Calculated properties

crystal; symmetry; functional; calculated band gap [eV]
NbTiN2; P4/mmm; AM05; 0.0